Computed values

At the PBEsol level, La₂Y₂Sc₃AlO₁₂ (P4̄) (remark: doubtful: the cell and its end members may not have kept one structure) shows an energy of mixing from LaYAl2O6 and LaYSc2O6 in the I-42m structure of 9.784 meV/atom.